Task: estimate the PET-OMat-S (machine-learned potential) result for GeSe2Sn3Te2 in Cm, #8.
Answer: formation energy -0.3 eV/atom

Task: estimate the DFT (PBEsol) result for a neutral vacancy on the tantalum sublattice in TaNbC2 (tantalum niobium carbide) in R-3m, #166 (supercell size: 28 atoms).
Answer: mean outward shift of the defect site's first shell of neighbours 0.046 Å and largest shift of a host atom 0.109 Å